Simulation summary

The S–vacancy complex (S_N–V_Al) in 2H-AlN (charge -1, spin 1/2, about C1 symmetry, nucleus: Al with 4 N at 1.87 to 1.89 Å, 1.87 Å from the atom with the most spin) was studied in HSE (remark: the isotropic part lacks core polarization), where its ²⁷Al isotropic hyperfine coupling constant equals -29.9 MHz and its ²⁷Al anisotropic hyperfine constant b (A∥ = a + 2b) equals 1.06 MHz.

A substitutional Ta impurity at the Al site (Ta_Al) in α-Al₂O₃ (charge +1, spin 1/2, about C1 symmetry, nucleus: Al with 6 O at 1.82 to 2.01 Å, 2.87 Å from the atom with the most spin) was studied in DD-PBE0 on HSE06 geometries (remark: the isotropic part lacks core polarization), where its ²⁷Al isotropic hyperfine coupling constant equals 13.7 MHz and its ²⁷Al anisotropic hyperfine constant b (A∥ = a + 2b) equals 0.63 MHz.